Within r²SCAN, rhombohedral V₂Co₃O₁₀ [R3̄m, #166] (remark: the magnetic order is undecided) is found to have a net moment of 0.07 μB/atom.

PbFeU6O16 [Immm] was studied in r2SCAN+U+rVV10 (remark: the magnetic order is undecided), where its net moment equals 0.50 μB/atom.

orthorhombic BeZn₂Cs₂Se₄ [Ibam, #72] was studied in r2SCAN+rVV10, where its net moment equals 0.00 μB/atom.

Within GGA-PBE, tetragonal AgCa₅Li₂ [P4/mmm, #123] is found to have a net moment of 0.00 μB/atom.

Within GGA-PBE, VGa3 [I4/mmm] is found to have a net moment of 0.00 μB/atom.

triclinic ZrCrF₆ [P1̄, #2] was studied in r2SCAN+U, where its net moment equals 0.00 μB/atom.

tetragonal Mn₅Pb₂Sr₃O₁₅ [P4/mmm, #123] was studied in r2SCAN+U, where its net moment equals 0.00 μB/atom.

orthorhombic ScPrO₃ [Cmcm, #63] was studied in r²SCAN (remark: 4f moments left out), where its net moment equals 0.00 μB/atom.

orthorhombic Sn₃Fe [Cmce, #64] was studied in GGA-PBE, where its net moment equals 0.00 μB/atom.

orthorhombic ordered HfSnSe₂.₅S₀.₅ [Pmn2₁, #31] was studied in HSE06+D3, where its net moment equals 0.00 μB/atom.

Na4TiO4 [P-1] was studied in GGA-PBE, where its net moment equals 0.00 μB/atom.

Within r2SCAN+rVV10, K3Sr2Bi3Se8 [R-3m] is found to have a net moment of 0.00 μB/atom.

monoclinic Al₂Te₃ [Cc, #9] was studied in HSE, where its net moment equals 0.00 μB/atom.

rhombohedral TcNiO₃ [R32, #155] was studied in r2SCAN+rVV10, where its net moment equals 0.00 μB/atom.

Within r²SCAN, tetragonal HgMgSiTe₄ [I4̄, #82] is found to have a net moment of 0.00 μB/atom.

trigonal WV₂ [P3̄m1, #164] was studied in r²SCAN, where its net moment equals 0.12 μB/atom.

CsIrF6 [R-3] was studied in r²SCAN, where its net moment equals 0.00 μB/atom.

Within r²SCAN, Sr2CoN2 [I4/mmm] is found to have a net moment of 0.00 μB/atom.

orthorhombic Fe₂Ti₂H [Pmma, #51] was studied in r²SCAN, where its net moment equals 0.31 μB/atom.

Fe2CoIr [Fm-3m] was studied in r2SCAN+rVV10, where its net moment equals 2.31 μB/atom.

Within r2SCAN+U, trigonal FeLaO₃ [P31c, #159] is found to have a net moment of 0.00 μB/atom. As measured, FeLaO3 (orthorhombic perovskite, Pnma) has a saturation moment per atom of 0.0088 μB (single crystal, in a saturating field, weak ferromagnetic moment of canted antiferromagnet).

Within r²SCAN, hexagonal Ni₂CoSc [P6₃/mmc, #194] is found to have a net moment of 0.44 μB/atom.

rhombohedral Pt₂NaS₃ [R3̄m, #166] was studied in r2SCAN+rVV10, where its net moment equals 0.00 μB/atom.

Within r²SCAN, orthorhombic NbCu₂KS₄ [Ama2, #40] is found to have a net moment of 0.00 μB/atom.